Simulation summary

GaAl7N8 in Cm, Sr on Ga's site by the study of a defect (r2SCAN, against HSE06's band edges, with one trapped carrier's self-interaction removed) => defect formation energy at mid-gap under the most favorable growth conditions 4.28 eV
BeP2 in C2/c, Li_Be by the study of a defect (r2SCAN, against HSE06's band edges) => defect formation energy at mid-gap under the most favorable growth conditions 1.39 eV